Computed values

| crystal | theory | remark | segregation energy from its most stable site in bulk Ru (negative if bound) [eV] |
|---|---|---|---|
| Mo migration along the hcp Ru (10-11)[1-210] symmetric tilt GB | RPBE | the same calculation in r2SCAN missed its lab check | -0.21 |